## clean GaAs(001)-c(4×4)β, strained by −3.0% in its plane, neutral Al atom on Ga's site, lateral cell area of 1.20 nm²
HSE06-D3(BJ)//r2SCAN+rVV10 results
remark: r2SCAN+rVV10 missed its lab check
energy change on moving the solute from the ninth to the third atomic layer (negative if favourable): 0.01 eV
subsurface segregation energy from the ninth to the fifth atomic plane (negative if favourable): -0.01 eV
segregation energy E(atomic layer 7) − E(atomic layer 9): 0.00 eV